interstitial F in amorphous In-Ga-Zn oxide (In:Ga:Zn = 1:2:1) by HSE06 (relaxed in HSE06) (remark: a learned potential made the glass; not checked against measurements; a lower hop is often missed; one hop doesn't show how mobile it is) → standard deviation over sites of the lowest single-hop barrier for F migration, charge -1 0.34 eV
Cl on O's site in amorphous In-Zn oxide (In:Zn = 1:2) by hybrid DFT (HSE06) (remark: a learned potential made the glass; not checked against measurements; a lower hop is often missed; one hop doesn't show how mobile it is) → standard deviation over sites of the lowest single-hop barrier for Cl migration, charge +1 0.74 eV
interstitial H in amorphous Sn-Zn oxide (Sn:Zn = 1:1) by DFT (r2SCAN) (remark: a learned potential made the glass; not checked against measurements; in r2SCAN it would probably ionise first at some sites) → spread (1σ) over sites in the smallest single-hop diffusion barrier of H among the cations, charge state -1 0.47 eV
interstitial O in amorphous In2O3 by HISS (remark: a learned potential made the glass; not checked against measurements; it may sooner change its charge at most sites; a lower hop is often missed) → standard deviation over sites of the lowest single-hop barrier (charge -2, the spare oxide ion moves on) 0.57 eV, standard deviation over sites of the lowest single-hop barrier (charge 0, the O-O bond passes to another pair of O) 0.18 eV
interstitial F in amorphous InGaZnO4 of low density (5.24 g/cm³) by DFT (r2SCAN) (remark: a learned potential made the glass; not checked against measurements; a lower hop is often missed; one hop doesn't show how mobile it is) → standard deviation over sites of the lowest single-hop barrier for F migration, charge -1 0.44 eV
O vacancy filled by one H in amorphous In-Sn-Zn oxide, In:Sn:Zn atomic ratio 3:1:2 by HSE06 (relaxed in HSE06) (remark: a learned potential made the glass; not checked against measurements; only 6 of 12 sites gave a value; in r2SCAN it would probably ionise first at some sites) → spread (1σ) over sites in the smallest single-hop diffusion barrier of H among the cations, charge state +1 0.59 eV
interstitial O in amorphous In-Ga-Zn oxide (In:Ga:Zn = 2:1:2) by hybrid DFT (HSE06) (remark: a learned potential made the glass; not checked against measurements; it may sooner change its charge at some sites; a lower hop is often missed) → standard deviation over sites of the lowest single-hop barrier (charge -2, the spare oxide ion moves on) 0.25 eV
missing oxygen atom in the amorphous SnO₂ network by DD-PBE0 (remark: a learned potential made the glass; not checked against measurements) → σ over sites of the lowest single-hop barrier for vacancy migration, charge +2 0.43 eV
oxygen vacancy (V_O) in amorphous gallium zinc oxide with Ga:Zn = 5:1 by hybrid DFT (HSE06) (remark: a learned potential made the glass; not checked against measurements) → σ over sites of the lowest single-hop barrier for vacancy migration, charge +2 0.37 eV
hydrogen interstitial defect in amorphous In-Mg-Zn oxide of metal composition In:Mg:Zn = 3:1:2 by HISS (remark: a learned potential made the glass; not checked against measurements) → σ_sites of the minimum single-hop proton hopping barrier to another O, q = +1 0.22 eV
O-site F dopant in amorphous InGaZnO (In/Ga/Zn = 2/1/1) by DFT (r2SCAN) (remark: a learned potential made the glass; not checked against measurements; a lower hop is often missed; one hop doesn't show how mobile it is) → standard deviation over sites of the lowest single-hop barrier for F migration, charge +1 0.59 eV
amorphous indium hafnium oxide (In:Hf = 5:1 in atomic ratio) with interstitial hydrogen by DFT (r2SCAN) (remark: a learned potential made the glass; not checked against measurements; in r2SCAN it would probably ionise first at some sites) → spread (1σ) over sites in the smallest single-hop diffusion barrier of H among the cations, charge state -1 0.35 eV
amorphous indium scandium oxide (In:Sc = 5:1 in atomic ratio) with interstitial hydrogen by DD-PBE0 (remark: a learned potential made the glass; not checked against measurements) → σ_sites of the minimum single-hop proton hopping barrier to another O, q = +1 0.26 eV
F on O's site in amorphous In-Zn oxide (In:Zn = 2:1) by DD-PBE0 (remark: a learned potential made the glass; not checked against measurements; a lower hop is often missed; one hop doesn't show how mobile it is; the sites that gave a value needn't be typical) → standard deviation over sites of the lowest single-hop barrier for F migration, charge +1 0.31 eV
O-site F dopant in amorphous InGaZnO (In/Ga/Zn = 3/2/1) by HISS (remark: a learned potential made the glass; not checked against measurements; a lower hop is often missed; one hop doesn't show how mobile it is) → standard deviation over sites of the lowest single-hop barrier for F migration, charge +1 0.59 eV
amorphous indium silicon oxide (In:Si = 14:1 in atomic ratio) with interstitial hydrogen by DD-PBE0 (remark: a learned potential made the glass; not checked against measurements; in r2SCAN it would probably ionise first at some sites) → spread (1σ) over sites in the smallest single-hop diffusion barrier of H among the cations, charge state -1 0.29 eV
interstitial F in amorphous In-Ga oxide (In:Ga = 1:2) by hybrid DFT (HSE06) (remark: a learned potential made the glass; not checked against measurements; a lower hop is often missed; one hop doesn't show how mobile it is) → standard deviation over sites of the lowest single-hop barrier for F migration, charge -1 0.40 eV